DFT results

tetragonal GaPd3Sr2Zn4 (P-4m2, #115) / DFT (r2SCAN) / resistivity times mean free path along worst axis: 20.4 ×10⁻¹⁶ Ω m²
orthorhombic HfPZr2 (Cmcm, #63) / DFT (r2SCAN) / resistivity times mean free path along worst axis: 22.5 ×10⁻¹⁶ Ω m²
monoclinic Ti2VZn2 (C2/m, #12) / DFT (r2SCAN) / resistivity times mean free path along worst axis: 28.9 ×10⁻¹⁶ Ω m²
Ti3Ni2Ga4 (C2/m) / DFT (r2SCAN) / resistivity times mean free path along worst axis: 32.0 ×10⁻¹⁶ Ω m² / spin polarisation of current: -13 %
rhombohedral AlCaZn (R-3m, #166) / DFT (r2SCAN) / resistivity times mean free path along worst axis: 23.9 ×10⁻¹⁶ Ω m²
hexagonal Ga2In (P63/mmc, #194) / DFT (r2SCAN) / resistivity times mean free path along worst axis: 8.66 ×10⁻¹⁶ Ω m²
BaRhBi2 (Cmcm) / r²SCAN+rVV10 / resistivity times mean free path along worst axis: 49.5 ×10⁻¹⁶ Ω m²
monoclinic Ba8In2Mg (C2/m, #12) / DFT (r2SCAN) / resistivity times mean free path along worst axis: 93.6 ×10⁻¹⁶ Ω m² / spin polarisation of current: 7 %
La4SiBiSe2 (P2/m) / r²SCAN+rVV10 / resistivity times mean free path along worst axis: 33.4 ×10⁻¹⁶ Ω m²
Ti2PdZn (I4/mmm) / DFT (r2SCAN) / resistivity times mean free path along worst axis: 9.56 ×10⁻¹⁶ Ω m²
orthorhombic Ge4La2Pd4Sr (Immm, #71) / DFT (r2SCAN) / resistivity times mean free path along worst axis: 27.4 ×10⁻¹⁶ Ω m²
orthorhombic FeIrRh4 (Pmmm, #47) / DFT (r2SCAN) / resistivity times mean free path along worst axis: 11.6 ×10⁻¹⁶ Ω m²
monoclinic NiSc2Sn2 (C2/m, #12) / DFT (r2SCAN) / resistivity times mean free path along worst axis: 27.0 ×10⁻¹⁶ Ω m²
orthorhombic CuSc3 (Cmcm, #63) / DFT (r2SCAN) / resistivity times mean free path along worst axis: 39.4 ×10⁻¹⁶ Ω m² / spin polarisation of current: -10 %
rhombohedral Br12NY7 (R-3, #148) / r²SCAN+rVV10 / resistivity times mean free path along worst axis: 174 ×10⁻¹⁶ Ω m²
Sc6P2S3 (C2/m) / DFT (r2SCAN) / resistivity times mean free path along worst axis: 25.4 ×10⁻¹⁶ Ω m²